First-principles data

* a single Ti adatom on Cu(110) under 1.5% of biaxial tension: PBEsol (remark: not checked against measurements; the adatom is metastable, as it's lower once it enters or rearranges the surface) hopping diffusion barrier in the easiest direction 0.127 eV, hopping diffusion barrier in the second easiest direction 1.627 eV, barrier for exchange with a surface atom 0.171 eV